DFT results

The (100) surface of BaSrMg2Bi4 (space group I4mm) (6.9 Å film) was studied in MACE-MPA-0 (machine-learned potential), where its surface energy σ equals 0.53 J m⁻². The (11$\bar{2}$0) face of LiGeBiTe$_3$ (space group P3m1) (4.3 Å slab) was studied in PET-OMat-S (machine-learned potential), where its surface energy σ equals 0.15 J m⁻². The (11-20) surface of YHfN2 (space group R-3m) (9.8 Å film) was studied in r2SCAN+SOC, where its surface energy σ equals 2.63 J m⁻². Within r2SCAN+rVV10, the (100) surface of SrMg2Zn2 (space group I4/mmm) (11.0 Å film) is found to have a surface energy σ of 0.91 J m⁻².